## PbCd2HfO6 (R3), neutral O vacancy
r²SCAN results
change of the net moment by a vacancy: 0.00 μB

## ScIn (Pm-3m), neutral Sc vacancy
r²SCAN results
change of the net moment by a vacancy: 0.95 μB

## ZnHf2N3 (R3m), neutral Zn vacancy
r²SCAN results
change of the net moment by a vacancy: 0.00 μB

## MgGa3Ru4(BO3)8 (R-3), neutral O vacancy
r²SCAN results
change of the net moment by a vacancy: -2 μB

## Ca3CdZnAs2Se2 (R3m), neutral Se vacancy
r²SCAN+rVV10 results
change of the net moment by a vacancy: 0.00 μB

## Zr7RhInAl (P4mm), neutral In vacancy
r²SCAN results
change of the net moment by a vacancy: 0.00 μB

## monoclinic CuSi4P3 (Cm, monoclinic), neutral Cu-site vacancy (V(Cu))
r²SCAN results
change of the net moment by a vacancy: 0.00 μB

## monoclinic La2TaVO6 (lanthanum tantalum vanadium oxide) (P21/c, monoclinic), neutral O-site vacancy (v(O))
r²SCAN results
change of the net moment by a vacancy: 0.00 μB